Simulation summary

Formula; Symmetry; Case; Theory; Remark; Result
OSb2Sr2Zn2; P63/mmc, no. 194; B replacing Zn, 1 in 12; PBEsol; -; ΔE_sub 1.65 eV
TiNiSi-type YPdAl; -; -; r2SCAN; -; D(E) averaged from about 0.4 eV below to about 0.4 eV above EF 0.477 states/eV per atom
MgCoCuO3; Pmn2_1; -; LDA; doubtful: it includes the strain energy of another functional's geometry; E_form -1.51 eV per atom
BaVN3; Cmcm; (100) surface, 8.5 Å film; r2SCAN; -; total magnetic moment per atom 0.13 μ_B/atom
Sn2PtSe6; C2/m; free-standing 2D crystal, layer count 1; r2SCAN; doubtful: it includes the strain energy of another functional's geometry; E_form -0.44 eV per atom
KMnF3; -; (100) film, about 9 Å thick, with Br for the outermost F; HSE12; -; VBM depth below vacuum 7.65 eV
Hf3ZrC2N2; R3m; -; vdW-DF-cx; -; D(E) averaged from about 0.2 eV below to about 0.2 eV above EF 0.232 states/eV per atom
ZrCuSiP; P4/nmm; neutral V_Si defect, 32-atom supercell; PBEsol; doubtful; D(E) averaged from about 0.4 eV below to about 0.4 eV above EF 0.223 states/eV per atom
Ti3Sn; -; (110) thin film, ca. 10 Å thick, outermost tin exchanged for lead; PBEsol; -; vacuum work function 4.33 eV
Sr2PdGa3(11-20) slab; P-6m2; d_slab = 8.7 Å; r2SCAN-L; -; vacuum work function 3.29 eV
Ba2AuP(11-20) slab; R3m; d_slab = 6.8 Å; PBEsol; -; conduction band minimum below the vacuum level 2.38 eV
HfTiMoCu; P4mm; -; LDA; doubtful: it includes the strain energy of another functional's geometry; E_form -0.12 eV per atom